First-principles data

hexagonal Mo1 N2 Ti1(11$\bar{2}$0) slab [P$\bar{6}$m2, hexagonal], film thickness 5.7 Å | LDA | work function Φ 4.30 eV
tetragonal strontium nickel molybdate (Sr$_{2}$NiMoO$_{6}$) [I4/m, tetragonal], Cu$_\text{Ni}$ center, 1/4 substitution | r²SCAN (remark: doubtful: it includes the strain energy of another functional's geometry) | substitutional energy 1.46 eV
NaBiSe2 [R3m], neutral Se interstitial, 32-atom cell, from the pure elements | GGA-PBEsol | formation enthalpy 1.76 eV
rhombohedral As1 Ga1 In1 Sb1 [R3m, rhombohedral], Cd$_\text{In}$ center, 1/7 substitution | r²SCAN (remark: doubtful) | density of states within about 0.4 eV of the Fermi energy 0.149 states/eV per atom